DFT results

Compound & Space group & System & Theory & Resistivity at 300 K [μΩ cm] \\
\hline
Cu1 Sc2 Si2 & P4/mbm, no. 127 & lattice fixed to that of Sc2AgSi2 & DFT (PBEsol) & 40 \\